Within MACE-MPA-0 (machine-learned potential), neutral antisite sulfur on the lithium sublattice (site 2 of 2) in triclinic LiMoS2 (P-1, #2) (32-atom supercell, referenced to the pure elements) is found to have a defect formation energy of 2.93 eV.